According to r2SCAN meta-GGA, Ru₃Ag₂NiAl₂ (P4/mmm) has an electronic DOS in a window of about ±0.2 eV centered on the Fermi energy of 0.528 states/eV per atom, a spin polarisation of the electronic states near the Fermi level of -33.91 % and a highest spin moment of any atom of 1.853 μ_B.
According to r2SCAN meta-GGA, Hg₂SnS₂Te (I4/mmm) has an electronic DOS in a window of about ±0.2 eV centered on the Fermi energy of 0.247 states/eV per atom.
At the GGA-PBEsol level, PdPtLiZn (I4/mmm) (same cell size and shape as PdPtAuZn) shows an electronic DOS in a window of about ±0.2 eV centered on the Fermi energy of 0.307 states/eV per atom.
At the MS-B86bl level, CoPd4Al5 (P4/mmm) shows an electronic DOS in a window of about ±0.2 eV centered on the Fermi energy of 0.308 states/eV per atom, a spin polarisation of the electronic states near the Fermi level of 3.74 % and a highest spin moment of any atom of 0.901 μ_B.